First-principles data

B2NP (space group P3m1) | PBE+D2 | calculated widest gap near the Fermi level: 0.458 eV | calculated gap between filled and empty levels: 0.458 eV
SrZrAg2Ga2 (space group Imm2), (100) surface, 6.4 Å film | DFT (PBE) | surface energy: 1.0 J/m²
(110)-oriented SrMgSe2 surface (space group P4/mmm, no. 123), 14.8 Å thick film | HSE06@PBE | calculated smallest direct gap: 1.844 eV
Ta2NbTe6 (space group C2/m, no. 12) | PET-MAD-S 1.6 (machine-learned potential) | formation energy: -0.5 eV per atom
BaCO3 (space group R3m, no. 160) | DFT (PBE) | lattice constant a: 5.395 Å | lattice constant c: 9.443 Å | density: 4.130 g/cm³ | mean distance to the nearest neighbour: 1.595 Å | shortest distance between two atoms: 1.302 Å; vs expt.: BaCO3 (Pnma): density = 4.3 g/cm³ (288 K)
Sc2GaN3 (space group Cmc2_1, no. 36) | SevenNet-l3i5 (machine-learned potential) (remark: doubtful) | volume: 13 Å³ per atom
NaLiGe4N6 (space group Cm, no. 8) | DFT (PBEsol) | energy of mixing from LiGe2N3 and NaGe2N3 in the Cmc21 structure: 10.18 meV/atom
omega-Zr (space group P6/mmm), neutral C interstitial, 36-atom cell | rev-vdW-DF2 | density of states within about 0.4 eV of the Fermi level: 1.025 states/eV per atom
Cd2SSe (space group R-3m) | PBE+D3 | density of states within about 0.4 eV of the Fermi level: 0.108 states/eV per atom
SnSi3 (space group Pmma, no. 51), Ga at the Sn position (Ga_Sn), 12.5% Ga substitution | DFT (r2SCAN) | lattice constant a: 3.922 Å | lattice constant b: 8.098 Å | lattice constant c: 5.743 Å | mean distance from the doped site to its 4 nearest neighbours: 2.525 Å | change in volume per atom: -1.463 %
InSb | PET-OMat-S (machine-learned potential) | longitudinal speed of sound in a polycrystal: 3.320 km/s | transverse speed of sound in a polycrystal: 1.745 km/s | elastic Debye temperature: 175.1 K; vs expt.: longitudinal speed of sound = 3.59 km/s (293 K), transverse speed of sound = 1.91 km/s (293 K), Debye temperature = 200 K (calorimetric, limit at 0 K)
W2MoCrN4 (space group P-3m1) | r²SCAN+rVV10 (remark: doubtful) | density of states within about 0.4 eV of the Fermi level: 0.462 states/eV per atom